{"compound": "rocksalt ClRb", "space_group": "Fm-3m, cubic", "method": "r2SCAN+rVV10", "splitting of the top two valence bands [eV]": 0.00}
{"compound": "AsCoP", "space_group": "P2_1, monoclinic", "method": "DFT (r2SCAN)", "splitting of the top two valence bands [eV]": 0.40}
{"compound": "AsCs2CuO4", "space_group": "P2_1/m, monoclinic", "method": "DFT (r2SCAN)", "splitting of the top two valence bands [eV]": 0.30}
{"compound": "Li2CaNiH8", "space_group": "P-3m1", "method": "DFT (r2SCAN)", "splitting of the top two valence bands [eV]": 2.52}
{"compound": "K3NdSe6Y2", "space_group": "C2/m, monoclinic", "method": "r2SCAN+rVV10", "splitting of the top two valence bands [eV]": 0.00}
{"compound": "H6K2Pd", "space_group": "Fm-3m, cubic", "method": "DFT (r2SCAN)", "splitting of the top two valence bands [eV]": 0.00}
{"compound": "Cs3I4NO3Zn", "space_group": "Pnma, orthorhombic", "method": "r2SCAN+rVV10", "splitting of the top two valence bands [eV]": 0.00}
{"compound": "Br6FrTl5", "space_group": "C2/m, monoclinic", "method": "r2SCAN+rVV10", "splitting of the top two valence bands [eV]": 0.26}
{"compound": "Be3Na4O5", "space_group": "C2/c, monoclinic", "method": "DFT (r2SCAN)", "splitting of the top two valence bands [eV]": 0.05}
{"compound": "Ba2F6Hg", "space_group": "Immm, orthorhombic", "method": "DFT (r2SCAN)", "splitting of the top two valence bands [eV]": 0.06}
{"compound": "Cl2CsF2In", "space_group": "P4/mmm, tetragonal", "method": "r2SCAN+rVV10", "splitting of the top two valence bands [eV]": 0.00}
{"compound": "Ag3InTe4Ti", "space_group": "P-43m, cubic", "method": "r2SCAN+rVV10", "splitting of the top two valence bands [eV]": 0.00}
{"compound": "N2U", "space_group": "Fm-3m, cubic", "method": "DFT (r2SCAN)", "splitting of the top two valence bands [eV]": 1.69}
{"compound": "C13H10ClI2N", "space_group": "C2/c, monoclinic", "method": "r2SCAN+rVV10", "splitting of the top two valence bands [eV]": 0.00}
{"compound": "CoGe2IrNb2", "space_group": "Pm, monoclinic", "method": "DFT (r2SCAN)", "splitting of the top two valence bands [eV]": 0.00}
{"compound": "bazirite (BaO9Si3Zr)", "method": "DFT (r2SCAN)", "splitting of the top two valence bands [eV]": 0.10}